Computed values

CaAg7Al5 in Imm2 was studied in DFT-r2SCAN, where its ω_p equals 4.32 eV, its rms electron group velocity at E_F equals 6.63 ×10⁵ m/s, its interconnect figure of merit ρλ equals 18.9 ×10⁻¹⁶ Ω m², its minimum plasma frequency equals 3.64 eV, its ω_p,max equals 4.70 eV and its ρλ along the most favorable axis equals 16.5 ×10⁻¹⁶ Ω m².
Within DFT-r2SCAN, La2FeAl in Cm is found to have a Fe magnetic moment of 1.68 μB and an Al magnetic moment of -0.06 μB.
C4H20Cl4CoN2O4 in P-1 was studied in r2SCAN+U+rVV10, where its Curie-Weiss temperature θ_CW equals -2.8 K.
LaSF in Pnma was studied in DFT-r2SCAN, where its m_e* equals 1.80 m₀.
SrZn3Ga in I4mm was studied in DFT-r2SCAN, where its bulk elastic modulus equals 58 GPa.
TiCo2Pt in P4/mmm was studied in DFT-r2SCAN, where its normalized volume derivative of the magnetic moment, (V/M)(dM/dV) equals 1.51 and its hydrostatic bulk modulus equals 195 GPa.
Within r2SCAN+U+rVV10, Ra2MnBr6 in P21/c is found to have a magnetization M of 0.00 μB per atom.
Within r2SCAN+U shifted to the HSE06 gap, Li5Mn3Fe2O10 in P-1 is found to have a lowest photon energy with direct absorption coefficient α_dir ≥ 1 μm⁻¹ of 2.92 eV, a theoretical onset energy in excess of the band gap E_g of 0.00 eV, a lowest photon energy with direct absorption coefficient α_dir ≥ 10 μm⁻¹ of 3.01 eV, a direct absorption coefficient at 589 nm of 0.00 per μm and a limiting efficiency of a 0.5-micrometre-thick solar cell based on the direct absorption spectrum of 5.5 %.
AgAlTeSe in I212121 was studied in r2SCAN+rVV10, where its Al–Se nearest-neighbor distance equals 2.41 Å, its Al–Te nearest-neighbor distance equals 2.60 Å and its Ag–Se nearest-neighbor distance equals 2.69 Å.
Zr2Ni2As3 in C2/m was studied in DFT-r2SCAN, where its density of states at the Fermi level equals 0.45 per eV per atom.
Au2Zn2Sb in I4/mmm was studied in DFT-r2SCAN, where its formation energy equals -0.08 eV per atom.
Within DFT-r2SCAN, Ba4MgZn3 in P4/mmm is found to have an intensity reflection coefficient at 450 nm of 58 %, an intensity reflection coefficient at 550 nm of 62 %, an intensity reflection coefficient at 633 nm of 50 % and an intensity reflection coefficient at 650 nm of 48 %.